Relaxed structures from a DFT study of a Si dangling bond (backed by two C and one N) near the interface of nitrided SiO2 on 4H-SiC(11-20)

They can include metastable forms and reference structures, such as a clean host or a free molecule. Learned potentials proposed many of the starting structures, and made any amorphous part.

A reaction's end (C68H7N13O60Si107), relaxed in HSE06:
255
Lattice="10.6618 0 0 0 10.0772 0 0.2082 1.0451 27.3764" pbc="T T T"
Si 2.631 0.169 0.616
C 2.72 2.131 0.584
Si 8.009 0.405 0.738
Si 0.947 2.883 0.656
Si 9.949 5.388 0.695
Si 6.195 7.817 0.728
C 6.299 9.691 0.714
Si 6.262 2.854 0.803
Si 4.589 5.286 0.803
Si 0.936 7.842 0.785
N 7.845 2.151 0.923
N 0.871 4.643 0.866
N 6.209 4.604 0.915
N 4.626 7.036 0.924
N 10.012 7.135 0.912
N 1.004 9.604 0.864
C 0.035 2.126 2.141
C 8.931 4.667 2.131
C 3.616 9.657 2.137
Si 0.072 0.237 2.181
Si 5.372 0.263 2.211
Si 3.577 2.743 2.218
Si 8.906 2.776 2.186
C 3.578 4.64 2.235
Si 1.815 5.272 2.215
Si 7.162 5.284 2.212
C 1.875 7.152 2.228
C 7.205 7.17 2.161
Si 3.646 7.751 2.221
Si 8.98 7.798 2.19
C 8.96 9.7 2.16
C 5.34 2.144 2.258
Si 2.714 0.216 3.717
Si 8.065 0.247 3.736
C 2.686 2.115 3.734
Si 0.912 2.75 3.728
Si 9.818 5.282 3.73
Si 6.296 7.797 3.738
C 0.934 9.685 3.744
C 6.283 9.689 3.733
C 8.057 2.149 3.752
Si 6.266 2.766 3.77
C 0.929 4.643 3.753
C 6.28 4.659 3.766
Si 4.491 5.273 3.772
C 4.516 7.173 3.774
C 9.829 7.182 3.753
Si 0.954 7.792 3.759
Si 0.054 0.238 5.284
Si 5.388 0.238 5.273
C 0.042 2.131 5.273
C 5.373 2.132 5.288
Si 3.593 2.748 5.278
Si 8.932 2.76 5.287
C 3.598 4.638 5.293
C 8.934 4.65 5.272
Si 1.822 5.271 5.288
Si 7.16 5.282 5.294
C 1.839 7.168 5.288
C 7.173 7.175 5.276
Si 3.616 7.795 5.295
Si 8.946 7.799 5.286
C 3.609 9.684 5.265
C 8.94 9.687 5.274
C 2.707 2.13 6.816
C 8.039 2.135 6.815
Si 0.933 2.754 6.812
Si 6.263 2.759 6.819
C 0.935 4.643 6.819
C 6.268 4.648 6.823
Si 4.491 5.274 6.826
Si 9.825 5.278 6.813
C 4.5 7.17 6.827
C 9.833 7.172 6.815
Si 0.946 7.794 6.818
Si 6.275 7.797 6.811
C 0.941 9.683 6.822
C 6.271 9.685 6.808
Si 2.715 10.314 6.812
Si 8.048 10.318 6.812
C 5.37 2.134 8.343
C 10.704 2.13 8.344
C 8.932 4.644 8.347
C 1.835 7.169 8.346
C 7.166 7.172 8.338
Si 8.942 7.794 8.346
C 8.938 9.683 8.345
Si 5.38 10.318 8.341
Si 3.596 2.755 8.358
Si 8.927 2.755 8.35
C 3.599 4.645 8.356
Si 1.824 5.275 8.353
Si 7.158 5.279 8.354
Si 3.609 7.796 8.36
C 3.603 9.685 8.351
Si 10.712 10.314 8.362
C 2.701 2.131 9.898
C 8.032 2.133 9.875
Si 0.924 2.749 9.886
Si 6.256 2.759 9.875
C 0.931 4.639 9.883
C 6.264 4.648 9.885
Si 4.491 5.277 9.888
Si 9.817 5.27 9.887
C 4.504 7.174 9.896
C 9.836 7.165 9.872
Si 0.95 7.79 9.878
Si 6.28 7.798 9.872
C 0.941 9.679 9.908
C 6.271 9.686 9.867
Si 2.714 10.313 9.896
Si 8.048 10.318 9.881
C 5.362 2.147 11.4
C 10.693 2.123 11.408
Si 8.911 2.736 11.428
Si 3.573 2.759 11.443
C 8.916 4.637 11.426
C 3.608 4.652 11.422
Si 1.822 5.26 11.415
Si 7.145 5.279 11.421
C 1.844 7.168 11.398
C 7.172 7.177 11.396
Si 3.623 7.795 11.439
Si 8.959 7.794 11.401
C 3.602 9.692 11.441
C 8.935 9.681 11.415
Si 5.388 10.325 11.396
Si 10.707 10.306 11.455
Si 9.83 5.278 12.941
C 9.883 7.17 12.93
Si 0.989 7.784 12.948
Si 6.314 7.8 12.948
C 6.288 9.692 12.931
C 2.626 2.139 13.024
C 8.024 2.119 12.955
Si 0.832 2.709 12.997
Si 6.256 2.756 12.95
C 0.912 4.617 12.956
C 6.261 4.654 12.999
Si 4.476 5.282 12.978
C 4.55 7.167 13.006
Si 2.692 10.334 12.984
Si 8.066 10.314 12.966
C 0.94 9.671 13.06
N 5.191 2.123 14.205
N 2.009 7.098 14.213
N 7.32 7.151 14.242
N 10.483 1.992 14.276
N 3.479 4.618 14.288
N 8.993 9.589 14.324
Si 5.331 10.451 14.339
Si 3.624 2.865 14.43
Si 1.871 5.365 14.376
Si 7.241 5.394 14.432
Si 8.927 7.829 14.393
C 8.989 4.699 14.536
Si 3.579 7.815 14.466
C 3.637 9.679 14.459
Si 10.576 10.345 14.524
Si 8.832 2.786 14.609
H 7.468 2.656 15.232
H 3.134 10.041 15.364
O 6.305 10.106 15.58
O 0.911 5.167 15.705
O 9.649 7.153 15.714
O 6.445 5.002 15.781
Si 9.98 5.548 15.874
O 4.143 7.336 15.922
O 3.143 2.53 15.975
O 0.407 9.962 16.086
N 9.218 2.447 16.532
H 8.829 1.533 16.74
H 10.176 2.444 16.854
H 8.676 3.107 17.078
O 4.166 4.688 17.112
Si 5.743 5.061 17.2
Si 6.366 9.999 17.154
Si 3.349 3.329 17.379
O 9.567 5.139 17.401
Si 4.628 7.578 17.437
O 5.132 9.1 17.648
O 7.772 9.363 17.582
Si 0.57 9.949 17.71
O 6.411 1.398 17.767
O 5.839 6.561 17.772
O 1.927 3.595 18.073
O 0.546 1.409 18.204
O 6.435 3.978 18.182
O 1.962 9.332 18.231
O 4.228 2.51 18.477
O 3.461 7.298 18.518
O 10.075 9.183 18.558
Si 5.829 2.567 18.686
Si 9.914 5.058 18.976
Si 8.525 9.295 19.005
Si 1.014 2.691 19.05
O 0.481 6.043 19.345
O 10.337 3.542 19.368
Si 2.758 8.478 19.359
O 7.912 8.029 19.789
O 8.655 5.504 19.898
O 8.262 10.605 19.931
O 3.92 9.341 20.069
O 6.312 2.352 20.194
O 1.856 2.264 20.341
O 1.802 7.908 20.534
Si 0.678 6.788 20.774
Si 8.449 6.871 20.766
Si 7.203 1.228 20.948
O 9.913 7.407 21.235
O 6.143 10.171 21.431
Si 4.562 9.797 21.474
Si 2.383 1.871 21.799
O 3.764 1.061 21.855
O 1.038 5.712 21.929
O 7.472 6.629 22.017
O 8.049 1.99 22.099
O 1.198 1.006 22.492
O 4.318 8.603 22.53
O 2.693 3.188 22.682
O 9.681 4.125 22.662
O 7.003 4.238 22.935
Si 8.319 3.29 23.038
Si 0.178 5.16 23.19
Si 6.844 5.815 23.285
O 5.309 6.327 23.54
Si 4.939 7.899 23.841
O 10.181 6.375 23.992
O 6.391 8.541 24.067
Si 1.022 10.863 24.086
Si 2.32 3.406 24.237
O 1.195 4.544 24.269
O 10.131 10.746 24.435
O 1.896 9.601 24.539
O 8.562 2.788 24.561
O 7.694 6.001 24.658
O 1.649 2.07 24.844
O 7.558 10.527 25.017
O 3.6 3.762 25.127
Si 9.095 6.671 25.13
O 3.995 8.239 25.122
O 8.881 8.268 25.062
Si 8.884 1.343 25.198
Si 7.426 8.941 25.212
Si 2.842 9.182 25.779
O 9.533 6.133 26.59
O 6.899 8.411 26.633
O 3.386 10.494 26.625
Si 4.044 4 26.656
O 9.155 1.333 26.781
H 0.42 3.62 26.793
O 1.886 8.375 26.803
O 5.593 3.477 26.852
O 4.114 5.625 26.871
H 5.967 11.081 27.201

A reaction's end (C68H7N13O60Si107), relaxed in HSE06:
255
Lattice="10.6618 0 0 0 10.0772 0 0.2082 1.0451 27.3764" pbc="T T T"
Si 2.634 0.171 0.612
C 2.724 2.132 0.578
Si 8.013 0.403 0.739
Si 0.952 2.884 0.651
Si 9.953 5.389 0.69
Si 6.2 7.816 0.725
C 6.303 9.689 0.715
Si 6.265 2.853 0.797
Si 4.593 5.284 0.795
Si 0.937 7.846 0.781
N 7.849 2.15 0.924
N 0.876 4.644 0.863
N 6.213 4.603 0.913
N 4.631 7.034 0.924
N 10.016 7.136 0.913
N 1.007 9.607 0.866
C 0.041 2.128 2.14
C 8.937 4.668 2.129
C 3.621 9.658 2.135
Si 0.077 0.239 2.181
Si 5.377 0.263 2.21
Si 3.583 2.744 2.211
Si 8.912 2.777 2.184
C 3.584 4.641 2.23
Si 1.82 5.273 2.21
Si 7.168 5.283 2.207
C 1.88 7.154 2.224
C 7.211 7.17 2.16
Si 3.651 7.751 2.217
Si 8.985 7.798 2.189
C 8.965 9.7 2.163
C 5.346 2.145 2.256
Si 2.722 0.218 3.714
Si 8.072 0.248 3.737
C 2.694 2.116 3.732
Si 0.92 2.752 3.725
Si 9.826 5.283 3.727
Si 6.304 7.797 3.736
C 0.942 9.686 3.745
C 6.29 9.69 3.733
C 8.065 2.15 3.754
Si 6.274 2.766 3.767
C 0.938 4.644 3.751
C 6.288 4.66 3.764
Si 4.499 5.274 3.766
C 4.524 7.174 3.771
C 9.837 7.183 3.753
Si 0.962 7.793 3.756
Si 0.064 0.239 5.283
Si 5.398 0.239 5.273
C 0.052 2.132 5.274
C 5.384 2.133 5.289
Si 3.603 2.75 5.274
Si 8.942 2.761 5.288
C 3.608 4.64 5.29
C 8.944 4.651 5.272
Si 1.832 5.273 5.283
Si 7.17 5.283 5.291
C 1.849 7.17 5.285
C 7.182 7.177 5.276
Si 3.626 7.796 5.291
Si 8.955 7.8 5.285
C 3.619 9.685 5.264
C 8.95 9.688 5.277
C 2.72 2.132 6.816
C 8.052 2.136 6.821
Si 0.945 2.756 6.81
Si 6.275 2.76 6.819
C 0.947 4.645 6.817
C 6.28 4.649 6.824
Si 4.503 5.276 6.821
Si 9.837 5.28 6.811
C 4.512 7.172 6.825
C 9.844 7.174 6.816
Si 0.957 7.796 6.815
Si 6.287 7.798 6.81
C 0.953 9.685 6.822
C 6.283 9.687 6.81
Si 2.728 10.316 6.81
Si 8.06 10.32 6.814
C 5.386 2.136 8.347
C 10.719 2.131 8.345
C 8.946 4.646 8.348
Si 1.838 5.277 8.348
C 1.849 7.171 8.343
C 7.18 7.174 8.339
Si 8.955 7.797 8.346
C 8.952 9.686 8.35
Si 5.394 10.32 8.343
Si 3.611 2.758 8.355
Si 8.943 2.757 8.355
C 3.613 4.647 8.353
Si 7.172 5.281 8.353
Si 3.623 7.797 8.357
C 3.618 9.687 8.35
Si 0.065 10.316 8.362
C 2.72 2.133 9.899
C 8.05 2.134 9.889
Si 0.941 2.752 9.883
Si 6.275 2.761 9.878
C 0.946 4.641 9.88
C 6.281 4.65 9.888
Si 4.508 5.279 9.883
Si 9.832 5.274 9.885
C 4.521 7.176 9.893
C 9.85 7.169 9.875
Si 0.965 7.793 9.875
Si 6.296 7.799 9.873
C 0.957 9.682 9.91
C 6.288 9.687 9.871
Si 2.732 10.314 9.895
Si 8.064 10.318 9.886
C 5.391 2.146 11.407
C 10.713 2.126 11.411
Si 8.93 2.744 11.435
Si 3.603 2.762 11.438
C 8.932 4.64 11.427
C 3.628 4.655 11.417
Si 1.842 5.266 11.408
Si 7.16 5.284 11.425
C 1.861 7.172 11.393
C 7.188 7.181 11.4
Si 3.642 7.796 11.435
Si 8.974 7.798 11.406
C 3.623 9.693 11.438
C 8.951 9.689 11.424
Si 5.41 10.323 11.401
Si 10.727 10.307 11.459
C 0.937 4.621 12.946
Si 9.853 5.285 12.935
C 9.899 7.171 12.932
Si 1.005 7.786 12.943
C 6.309 9.693 12.942
C 2.676 2.139 13.013
C 8.039 2.13 13.004
Si 0.901 2.716 12.973
Si 6.266 2.764 12.96
C 6.275 4.657 13.005
Si 4.489 5.285 12.976
C 4.565 7.169 13.002
Si 6.332 7.796 12.957
Si 2.714 10.332 12.98
Si 8.088 10.303 12.988
C 0.96 9.673 13.059
N 5.233 2.132 14.233
N 2.019 7.097 14.201
N 10.584 2.001 14.27
N 3.496 4.616 14.281
N 7.338 7.138 14.251
N 9.024 9.58 14.332
Si 3.652 2.866 14.442
Si 1.888 5.365 14.375
Si 7.255 5.383 14.447
Si 8.951 7.814 14.41
Si 5.347 10.447 14.353
Si 9.02 2.78 14.496
C 9.01 4.675 14.523
Si 3.585 7.815 14.458
C 3.65 9.68 14.455
Si 10.614 10.338 14.545
H 3.142 10.04 15.358
O 6.291 10.072 15.601
O 0.93 5.156 15.694
O 9.655 7.108 15.72
O 6.49 4.948 15.812
Si 9.997 5.5 15.9
O 4.124 7.305 15.904
N 8.432 2.258 15.991
O 3.16 2.51 15.972
H 8.312 1.265 16.115
O 0.432 9.955 16.087
H 7.646 2.75 16.383
O 4.137 4.68 17.064
Si 5.711 5.047 17.206
Si 6.283 9.982 17.185
Si 3.315 3.33 17.378
O 9.589 5.082 17.41
Si 4.553 7.558 17.435
O 5.038 9.082 17.631
O 7.684 9.36 17.624
Si 0.506 10.01 17.726
O 6.245 1.379 17.78
O 5.775 6.551 17.771
O 1.883 3.594 18.032
O 0.402 1.467 18.189
H 8.562 2.551 18.171
O 6.349 3.976 18.224
O 1.909 9.427 18.283
O 4.153 2.553 18.532
O 3.353 7.316 18.485
O 10.017 9.194 18.536
Si 5.756 2.562 18.733
H 8.479 2.614 18.901
Si 0.985 2.697 19.033
Si 9.917 5.07 18.99
Si 8.477 9.284 19.022
O 0.426 6.146 19.31
Si 2.705 8.514 19.36
O 10.442 3.639 19.522
O 7.872 7.995 19.777
O 8.64 5.495 19.904
O 8.214 10.549 20
O 3.919 9.307 20.071
O 6.252 2.31 20.23
O 1.867 2.189 20.282
O 1.76 7.955 20.551
Si 0.634 6.83 20.764
Si 8.419 6.858 20.769
Si 7.158 1.198 20.989
O 9.867 7.425 21.255
Si 4.527 9.76 21.492
O 6.105 10.144 21.489
Si 2.355 1.85 21.765
O 3.718 1.013 21.876
O 1 5.723 21.893
O 7.441 6.611 22.021
O 8.016 1.979 22.12
O 1.156 1.015 22.477
O 4.286 8.557 22.539
O 2.68 3.173 22.642
O 9.663 4.119 22.668
Si 8.305 3.281 23.048
O 6.984 4.223 22.956
Si 10.829 5.159 23.165
Si 6.83 5.8 23.298
O 5.297 6.307 23.572
Si 4.925 7.88 23.852
O 10.179 6.367 23.989
O 6.374 8.533 24.072
Si 1.013 10.868 24.071
Si 2.322 3.405 24.2
O 1.209 4.553 24.228
O 10.129 10.735 24.446
O 1.901 9.613 24.524
O 8.56 2.78 24.572
O 7.691 5.992 24.665
O 1.642 2.079 24.822
O 7.553 10.519 25.021
O 3.596 3.757 25.11
Si 9.094 6.665 25.124
O 3.987 8.233 25.135
O 8.875 8.261 25.054
Si 8.881 1.333 25.2
Si 7.42 8.932 25.206
Si 2.835 9.188 25.77
Si 4.045 3.997 26.638
O 9.535 6.135 26.588
O 6.904 8.405 26.634
O 3.384 10.497 26.622
O 9.155 1.324 26.784
O 5.594 3.476 26.846
H 0.422 3.621 26.79
O 1.875 8.384 26.794
O 4.117 5.622 26.864
H 5.973 11.08 27.201
